First-principles data

Task: estimate the DFT (r2SCAN) result for LaPtIn (P-62m, No. 189).
Answer: ΔE_f -1.11 eV per atom

Task: estimate the r2SCAN+rVV10 result for Ga2Al3Ge3Te4 (Pmn21, No. 31).
Answer: ρ_calc 4.72 g/cm³, E_coh 3.57 eV per atom and electronic density of states at the Fermi level N(E_F) 0.235 per eV per atom

Q: What does DFT-PBE give for Ag on Ag(100), at 285 K and 0.1 ML/s?
A: The energy barrier for adatom migration on a terrace is 0.434 eV and the energy barrier for descending a step is 0.500 eV.

Task: estimate the hybrid DFT (HSE06) result for ZnGeO3 (C2/m).
Answer: magnetic moment 0.00 Bohr magnetons per atom

Task: estimate the hybrid DFT (HSE06) result for ilmenite-type KSbO3.
Answer: calculated E_gap 4.42 eV

Q: What does r2SCAN+D4 give for Sc2CBr2 (R-3m, No. 166)?
A: The V/N is 20.1 Å^3/atom.

Task: estimate the DFT-PBE result for Th (Pm-3n, No. 223).
Answer: ρ_calc 11.75 g/cm³, E_coh 6.15 eV per atom and electronic density of states at the Fermi level N(E_F) 1.51 per eV per atom
Measurements on Th (Fm-3m) find a cohesive energy of 602 kJ/mol, or 6.24 eV per atom (sublimation enthalpy at 298 K). Measurements on Th (fcc (α), Fm-3m) find a density of 11.7 g/cm³.

Task: estimate the PET-MAD corrected by r2SCAN, by classical dynamics result for Bi2MgZrO6 (R3) (element: O, temperature: 1200, vacancies: 2) (remark: an upper limit).
Answer: log₁₀ D*(O) (value or upper bound, 1200 K, 2% O vacancies, MD with a DFT-corrected MLIP) -6.16 cm²/s and log O-ion conductivity (or upper bound) at 1200 K with 2% O vacancies -0.66 log₁₀ of S/cm

Q: What does DFT (r2SCAN) give for BaHgF4 (R-3m, No. 166)?
A: The ΔE_f is -2.85 eV per atom.

Task: estimate the hybrid DFT (HSE06) result for PaCF (P63mc).
Answer: calculated E_g^dir 1.45 eV

Q: What does DFT-PBE give for the (100) surface of OsSi (Pm-3m)?
A: The electron work function is 4.55 eV.

Q: What does DFT (r2SCAN) give for Ba2ScNbO6 (P4/mmm)?
A: The ρ_calc is 6.01 g/cm³, the energy relative to the most stable decomposition products is 58 meV per atom and the E_coh is 6.51 eV per atom.

Task: estimate the DFT-PBE result for Ba2Y4Rh11 (P-3m1, No. 164).
Answer: ΔE_f -0.53 eV per atom

Q: What does DFT (r2SCAN) give for Zn3(AsO4)2 (R-3m)?
A: The ΔE_f is -1.47 eV per atom.

Task: estimate the VASP (PBE, rigid bands) result for CN|Si1Ge1|H with 6×10¹² electrons per cm².
Answer: bandgap Stark shift -32 meV, gate voltage -2.42 V and capacitance-equivalent SiO₂ thickness 1.81 nm

Task: estimate the r2SCAN+rVV10 result for BiSCl (P-3m1, No. 164).
Answer: calculated monolayer E_g,dir − E_g 0.33 eV, depth of the highest occupied state below the vacuum level in an isolated layer 7.08 eV, vacuum-level shift from one side of a freestanding layer to the other 0.28 eV, calculated ΔE_g (free-standing 1L − bulk) 0.64 eV and areal magnetization of an isolated monolayer 0 μB per nm²

Q: What does r2SCAN+rVV10 give for the (001) facet of BaAgBi (P4/nmm, No. 129)?
A: The electron work function is 2.23 eV.

Task: estimate the DFT-PBE result for the (0001) facet of BaLa4Y5 (P-3m1, No. 164).
Answer: electron work function 2.58 eV

Task: estimate the DD-RSH-CAM with spin-orbit coupling result for MgGaCl3 (R-3, No. 148).
Answer: calculated E_gap 5.45 eV

Q: What does r2SCAN+rVV10 give for Cs2Sn2S3 (I213)?
A: The V/N is 39.3 Å^3/atom.

Q: What does PBEsol interface line-up with HSE06 oxide band edges give for the TiN-gated HfO2/SiO2 stack (t_HfO2 = 1.8 nm, t_SiO2 = 0.7 nm, Al ×1 and Zr ×2 in cap plane, V_O ×3 in O plane, vacancy ×4 in contact plane)?
A: The EWF is 4.51 eV.

Task: estimate the DFT (r2SCAN) result for Ca3Zr2Ta2N8 (C2).
Answer: ρ_calc 6.36 g/cm³, energy relative to the most stable decomposition products 13 meV per atom and E_coh 6.37 eV per atom

Q: What does r2SCAN+rVV10 give for SrTiTeO6 (P312)?
A: The V/N is 13.8 Å^3/atom.

Task: estimate the hybrid DFT (HSE06) result for NaBa2H5 (Cccm, No. 66).
Answer: calculated E_g^dir 4.03 eV